Q: What does GGA-PBEsol give for Cu substituting for Pd (site 3 of 4) in HfPd9Zn2 (P4/mmm) (1 in 18)?
A: The near-Fermi-level density of states (DOS, window half-width ≈ 0.4 eV) is 0.729 states/eV per atom.

Q: What does r²SCAN give for neutral H in an interstitial position in tetragonal TaCu₃Zn₂ intermetallic (P4/mmm) (supercell of 24 atoms)?
A: The near-Fermi-level density of states (DOS, window half-width ≈ 0.4 eV) is 0.344 states/eV per atom.

Task: estimate the r²SCAN result for a neutral Pd vacancy in monoclinic CaPdAu intermetallic (C2/m) (supercell of 36 atoms).
Answer: near-Fermi-level density of states (DOS, window half-width ≈ 0.4 eV) 0.349 states/eV per atom

Q: What does HSE give for a neutral Hg vacancy in tetragonal palladium mercury phosphide Pd₅HgP (P4/mmm) (supercell of 28 atoms)?
A: The near-Fermi-level density of states (DOS, window half-width ≈ 0.4 eV) is 0.325 states/eV per atom.

Task: estimate the r²SCAN+SOC result for Hf3Ta2NbC6 (P3m1).
Answer: near-Fermi-level density of states (DOS, window half-width ≈ 0.4 eV) 0.240 states/eV per atom

Q: What does GGA-PBEsol give for a neutral Nb antisite on the W site in cubic ZrNbW₄ intermetallic (F4̄3m) (supercell of 24 atoms)?
A: The near-Fermi-level density of states (DOS, window half-width ≈ 0.4 eV) is 0.553 states/eV per atom.

Task: estimate the GGA-PBEsol result for a neutral Pt vacancy in triclinic Pt₂Au₁₃ intermetallic (P1̄) (supercell of 30 atoms).
Answer: near-Fermi-level density of states (DOS, window half-width ≈ 0.4 eV) 0.314 states/eV per atom

Q: What does DFT-LDA give for N-site C in marcasite-type ruthenium dinitride (25% C doping)?
A: The near-Fermi-level density of states (DOS, window half-width ≈ 0.4 eV) is 0.427 states/eV per atom.

Task: estimate the r²SCAN result for a neutral In vacancy in monoclinic Mg₇In intermetallic (C2/m) (supercell of 32 atoms).
Answer: near-Fermi-level density of states (DOS, window half-width ≈ 0.4 eV) 0.404 states/eV per atom

Q: What does PBEsol+D3 give for orthorhombic Sn₆PbGeSi₄ (C222)?
A: The near-Fermi-level density of states (DOS, window half-width ≈ 0.4 eV) is 0.080 states/eV per atom.

Q: What does HSE give for Y-site Ta in cubic YPd₇ intermetallic (Fm3̄m) (1-in-4 replacement) (remark: doubtful)?
A: The near-Fermi-level density of states (DOS, window half-width ≈ 0.4 eV) is 0.681 states/eV per atom.

Task: estimate the HSE result for a 2D sheet of niobium disulfide.
Answer: near-Fermi-level density of states (DOS, window half-width ≈ 0.4 eV) 0.439 states/eV per atom

Task: estimate the BEEF-vdW result for hexagonal TaRh₃ intermetallic (P6₃/mmc).
Answer: near-Fermi-level density of states (DOS, window half-width ≈ 0.4 eV) 0.621 states/eV per atom

Q: What does HSE give for Ti2WNi (P4/mmm)?
A: The near-Fermi-level density of states (DOS, window half-width ≈ 0.4 eV) is 0.641 states/eV per atom.

Q: What does AM05 give for orthorhombic Sr₈Cu₇Pd intermetallic (Pmm2) (dopant pair: middle)?
A: The near-Fermi-level density of states (DOS, window half-width ≈ 0.4 eV) is 0.528 states/eV per atom.

Task: estimate the OFR2 result for Si-site In in triclinic Y₆Si₂SbTe₃ (P1̄) (1-in-6 replacement).
Answer: near-Fermi-level density of states (DOS, window half-width ≈ 0.4 eV) 0.281 states/eV per atom

Task: estimate the HSE result for Al substituting for Fe in CaMnFeSi2 (I-4m2) (1 in 5).
Answer: near-Fermi-level density of states (DOS, window half-width ≈ 0.4 eV) 0.373 states/eV per atom, degree of spin polarisation around E_F -10.70 %, total spin moment m_s of the cell 27.89 Bohr magnetons and highest spin moment of any atom 3.719 Bohr magnetons

Q: What does r²SCAN give for La-site Zr (site 3 of 5) in tetragonal La₁₂In₃Ga intermetallic (P4/mmm) (1-in-24 replacement)?
A: The near-Fermi-level density of states (DOS, window half-width ≈ 0.4 eV) is 1.112 states/eV per atom.

Q: What does GGA-PBEsol give for monoclinic Y₃Sc₅C₂N₂S₄ (Cm)?
A: The near-Fermi-level density of states (DOS, window half-width ≈ 0.4 eV) is 0.242 states/eV per atom and the ΔE_mix vs. P2/m Y₄CNS₂ and P2/m Sc₄CNS₂ is 35.78 meV per atom.

Task: estimate the GGA-PBEsol result for a neutral Si vacancy in Ba5InSi2 (I4/mcm) (32-atom cell).
Answer: near-Fermi-level density of states (DOS, window half-width ≈ 0.4 eV) 0.888 states/eV per atom

Task: estimate the GGA-PBEsol result for Ca2Pd9Sb4 (P-3m1).
Answer: near-Fermi-level density of states (DOS, window half-width ≈ 0.4 eV) 0.478 states/eV per atom

Q: What does HSE give for Ge substituting for Sc (8-fold site) in Sc5Si3 (P63/mcm) (1 in 20)?
A: The near-Fermi-level density of states (DOS, window half-width ≈ 0.4 eV) is 0.425 states/eV per atom.

Q: What does HSE give for Al-site Si in orthorhombic Ca₅Ag₂Al intermetallic (Fmmm) (1-in-4 replacement)?
A: The near-Fermi-level density of states (DOS, window half-width ≈ 0.4 eV) is 0.534 states/eV per atom.

Q: What does GGA-PBEsol give for tetragonal Cu₃AsTe₄ (I4̄2m)?
A: The near-Fermi-level density of states (DOS, window half-width ≈ 0.4 eV) is 0.423 states/eV per atom.